1. Pd at an Ta site in a-TaC, mean over sites: RPBE on r2SCAN geometries (remark: not checked against measurements; a learned potential made the glass; some hops end in hardly any well; sites were chosen for an easy hop of the host's atom) barrier to hop into a neighbouring Ta vacancy 0.80 eV
2. Mg on Ta's site in amorphous Ta39Al14N47, mean over sites: PBEsol on r2SCAN geometries (remark: not checked against measurements; a learned potential made the glass; other atoms move most in some hops; sites were chosen for an easy hop of the host's atom) barrier to hop into a neighbouring Ta vacancy 0.44 eV, activation energy of the vacancy hop relative to Ta's own (barrier difference less binding) -1.15 eV